First-principles data

| compound | space group | system | theory | density of electronic states g(E) within roughly 0.4 eV on either side of the Fermi level [states/eV per atom] |
|---|---|---|---|---|
| Al₃AuSc₂ | No. 166 | neutral carbon interstitial defect, simulation box of 24 atoms | BEEF-vdW | 0.605 |
| Au₈Sn | No. 139 | - | PBEsol+D3(BJ) | 0.336 |